Task: estimate the DFT (r2SCAN) result for a neutral nitrogen interstitial (N_{i}) in In2GaAlN4 [#82] (32-atom cell).
Answer: net spin moment of the cell 1.074 μB and largest spin moment on one atom 0.256 μB

Task: estimate the DFT (PBEsol) result for a WMoSi4(100) slab [#12] (15.6 Å film).
Answer: mean distance to the nearest neighbour 2.563 Å, distance between the film's outermost nuclei 14.18 Å and shortest distance between two atoms 2.516 Å